First-principles data

Formula & Space group & Case & Functional & Result & expt. \\
\hline
zinc-blende ZnS & #216 & - & r2SCAN & κ$_{L}$ along a at room temperature (BTE, r2SCAN) 35.96 W/(m K); component of the lattice thermal conductivity tensor along b at room temperature (DFT-r2SCAN, BTE) 35.96 W/(m K); c-axis lattice thermal conductivity at room temperature from the Boltzmann transport equation with r2SCAN 35.96 W/(m K); κ-weighted median phonon MFP (r2SCAN, BTE, 300 K) 290.4 nm; directionally averaged lattice thermal conductivity κ$_{l}$ at room temperature for a monoisotopic composition (Peierls–Boltzmann equation, r2SCAN) 40.50 W/(m K); r2SCAN BTE 4ph share of heat-carrying phonon scattering at room temperature 18.5 % & thermal conductivity = 26.6 W/(m K) (cubic, single crystal, 298 K) \\
TaHfSe$_{4}$ & #12 & - & r2SCAN+rVV10 & bulk modulus B 40 GPa & - \\
Al$_{3}$Co$_{2}$ & #164 & - & r2SCAN & formation energy from the elements -0.35 eV per atom & - \\
Al$_{2}$SiTe & #122 & temperature: 300 & HSE06 & lattice contribution to the thermal conductivity at room temperature, maximum over all directions (Boltzmann transport, HSE06) 16.40 W/(m K); isotopically pure mean κ$_{L}$ at room temperature (HSE06, BTE) 16.72 W/(m K); 4ph share of the total scattering rate of heat-carrying phonons at room temperature (HSE06 phonon BTE) 8.1 %; cutoff MFP giving half of the total lattice thermal conductivity at room temperature by the BTE with the HSE06 hybrid functional 191.5 nm; HSE06 lattice thermal conductivity in the a direction at room temperature from the phonon BTE 16.40 W/(m K); lattice thermal conductivity along the b axis at room temperature from the Boltzmann transport equation with HSE06 16.40 W/(m K) & - \\
V$_{2}$Ti$_{3}$Si$_{3}$ & #193 & (10$\bar{1}$2) surface & r2SCAN & vacuum work function 4.25 eV & - \\
SnS$_{2}$ & #227 & - & r2SCAN+rVV10 & ε$_{s}$ 12.5 & SnS2 (P-3m1): static permittivity = 17.8 (in the basal plane, infrared reflectivity) \\
Y$_{3}$CBi & #65 & - & the Boltzmann equation for a metal (r2SCAN, scaled by Ziman's formula, with PBEsol's spin-orbit correction) & phonon-limited resistivity at 77 K from the Ziman formula (r2SCAN, including any spin-orbit correction) 10.67 uOhm cm & - \\
AlYN$_{2}$ & #26 & - & r2SCAN & formation energy from the elements -1.56 eV per atom & - \\
Mg$_{2}$CaP$_{2}$ & #164 & (20$\bar{2}$1) surface & r2SCAN & γ$_{surf}$ 0.88 J/m2 & - \\
NbTe3 & Cmcm & - & the bands' velocities (r2SCAN, with PBEsol's spin-orbit correction) & r2SCAN plasma energy including any spin-orbit correction 2.83 eV & - \\
RhCaGe & #129 & - & r2SCAN & magnetic moment 0.00 μB per atom & - \\
AlRe$_{2}$Si$_{3}$ & #99 & - & r2SCAN & Fermi velocity (RMS average) 6.09 10⁵ m/s & - \\